Computed values

* 4H-silicon carbide [No. 186], substitutional Al impurity at the Si site (Al_Si), 4H polytype, Si(h) site, q = -1, no phonon-carrier scattering, defect concentration 1×10²⁰ cm⁻³: r²SCAN + T-matrix and Boltzmann transport (remark: this method missed its lab check on dopants that give free carriers; the defect's scattering is probably a little low) average rate of phonon scattering by defects at 2 THz from bond-stiffness changes alone 0.011 ns⁻¹, average rate of phonon scattering by defects at 3 THz from bond-stiffness changes alone 0.054 ns⁻¹, average rate of phonon scattering by defects at 4 THz from bond-stiffness changes alone 0.18 ns⁻¹, average rate of phonon scattering by defects at 6 THz from bond-stiffness changes alone 1.6 ns⁻¹, average rate of phonon scattering by defects at 8 THz from bond-stiffness changes alone 14 ns⁻¹, average rate of phonon scattering by defects at 12 THz from bond-stiffness changes alone 23 ns⁻¹
* carbon (C) [No. 227], substitutional F atom (F_C), q = +1, defect density 1×10²⁰ cm⁻³, without phonon-carrier scattering: r²SCAN + T-matrix and Boltzmann transport (remark: this method missed its lab check on dopants that give free carriers) average rate of phonon scattering by defects at 4 THz from bond-stiffness changes alone 0.60 ns⁻¹, average rate of phonon scattering by defects at 6 THz from bond-stiffness changes alone 4.1 ns⁻¹, average rate of phonon scattering by defects at 8 THz from bond-stiffness changes alone 24 ns⁻¹, average rate of phonon scattering by defects at 12 THz from bond-stiffness changes alone 260 ns⁻¹, average rate of phonon scattering by defects at 16 THz from bond-stiffness changes alone 110 ns⁻¹, average rate of phonon scattering by defects at 24 THz from bond-stiffness changes alone 110 ns⁻¹
* diamond cubic silicon, substitutional Sn atom (Sn_Si), charge state 0, 1×10²⁰ defects per cm³: PBEsol (partly with r²SCAN force constants) + T-matrix and Boltzmann transport (remark: the same calculation in r2SCAN missed its lab check) average rate of phonon scattering by defects at 1 THz from bond-stiffness changes alone 0.0079 ns⁻¹, average rate of phonon scattering by defects at 1.5 THz from bond-stiffness changes alone 0.044 ns⁻¹, average rate of phonon scattering by defects at 2 THz from bond-stiffness changes alone 0.18 ns⁻¹, average rate of phonon scattering by defects at 3 THz from bond-stiffness changes alone 7.5 ns⁻¹, average rate of phonon scattering by defects at 4 THz from bond-stiffness changes alone 43 ns⁻¹, average rate of phonon scattering by defects at 6 THz from bond-stiffness changes alone 24 ns⁻¹
* wurtzite aluminum nitride, Mo interstitial defect (Mo_i), charge state 0, 1×10²⁰ defects per cm³: PBEsol (partly with r²SCAN force constants) + T-matrix and Boltzmann transport (remark: the same calculation in r2SCAN missed its lab check; from a small supercell, whose images affect the defect strongly) average rate of phonon scattering by defects at 2 THz from bond-stiffness changes alone 0.30 ns⁻¹, average rate of phonon scattering by defects at 3 THz from bond-stiffness changes alone 1.5 ns⁻¹, average rate of phonon scattering by defects at 4 THz from bond-stiffness changes alone 5.1 ns⁻¹, average rate of phonon scattering by defects at 6 THz from bond-stiffness changes alone 100 ns⁻¹, average rate of phonon scattering by defects at 8 THz from bond-stiffness changes alone 160 ns⁻¹, average rate of phonon scattering by defects at 12 THz from bond-stiffness changes alone 230 ns⁻¹
* α-aluminium oxide, substitutional Re impurity at the Al site (Re_Al), defect conc. 1E20/cm3, q = +1, 3 unpaired e⁻, excl. free-carrier scattering: HSE06 (partly with r²SCAN force constants) + T-matrix and Boltzmann transport (remark: the same calculation in r2SCAN missed its lab check on dopants that give free carriers; the defect's scattering is probably a little low; leaves out scattering by the defect's spin or reorientation) average rate of phonon scattering by defects at 2 THz from bond-stiffness changes alone 0.33 ns⁻¹, average rate of phonon scattering by defects at 3 THz from bond-stiffness changes alone 1.8 ns⁻¹, average rate of phonon scattering by defects at 4 THz from bond-stiffness changes alone 5.7 ns⁻¹, average rate of phonon scattering by defects at 6 THz from bond-stiffness changes alone 26 ns⁻¹, average rate of phonon scattering by defects at 8 THz from bond-stiffness changes alone 49 ns⁻¹, average rate of phonon scattering by defects at 12 THz from bond-stiffness changes alone 110 ns⁻¹
* alpha-gallia [No. 167], H interstitial defect (H_i), q = +1, defect density 1×10²⁰ cm⁻³, without phonon-carrier scattering: PBEsol (partly with r²SCAN force constants) + T-matrix and Boltzmann transport (remark: the same calculation in r2SCAN missed its lab check on dopants that give free carriers; the defect's scattering is probably a little low) average rate of phonon scattering by defects at 1.5 THz from bond-stiffness changes alone 0.64 ns⁻¹, average rate of phonon scattering by defects at 2 THz from bond-stiffness changes alone 2.4 ns⁻¹, average rate of phonon scattering by defects at 3 THz from bond-stiffness changes alone 28 ns⁻¹, average rate of phonon scattering by defects at 4 THz from bond-stiffness changes alone 44 ns⁻¹, average rate of phonon scattering by defects at 6 THz from bond-stiffness changes alone 49 ns⁻¹, average rate of phonon scattering by defects at 8 THz from bond-stiffness changes alone 80 ns⁻¹
* indium gallium zinc oxide (ZnInGaO4) [No. 160], substitutional Pt impurity at the Zn site (Pt_Zn), ordered model, q = +2, spin moment 2 μB, without phonon-carrier scattering, n_def = 1×10²⁰ cm⁻³: HSE06 (partly with r²SCAN force constants) + T-matrix and Boltzmann transport (remark: the same calculation in r2SCAN missed its lab check on dopants that give free carriers; the defect's scattering is probably a little low; leaves out scattering by the defect's spin or reorientation; the real, disordered material conducts heat much less well) average rate of phonon scattering by defects at 0.5 THz from bond-stiffness changes alone 0.10 ns⁻¹, average rate of phonon scattering by defects at 1 THz from bond-stiffness changes alone 2.0 ns⁻¹, average rate of phonon scattering by defects at 1.5 THz from bond-stiffness changes alone 27 ns⁻¹, average rate of phonon scattering by defects at 2 THz from bond-stiffness changes alone 120 ns⁻¹, average rate of phonon scattering by defects at 3 THz from bond-stiffness changes alone 67 ns⁻¹, average rate of phonon scattering by defects at 4 THz from bond-stiffness changes alone 63 ns⁻¹
* zinc-blende GaP [F-43m], O on P's site, charge -1, no free-carrier scattering, 1e20 defects/cm³: PBEsol (partly with r²SCAN force constants) + T-matrix and Boltzmann transport (remark: the same calculation in r2SCAN missed its lab check on dopants that give free carriers; the defect's scattering is probably a little low; from a small supercell, whose images affect the defect strongly) average rate of phonon scattering by defects at 0.5 THz from bond-stiffness changes alone 0.042 ns⁻¹, average rate of phonon scattering by defects at 1 THz from bond-stiffness changes alone 0.83 ns⁻¹, average rate of phonon scattering by defects at 1.5 THz from bond-stiffness changes alone 7.3 ns⁻¹, average rate of phonon scattering by defects at 2 THz from bond-stiffness changes alone 82 ns⁻¹, average rate of phonon scattering by defects at 3 THz from bond-stiffness changes alone 71 ns⁻¹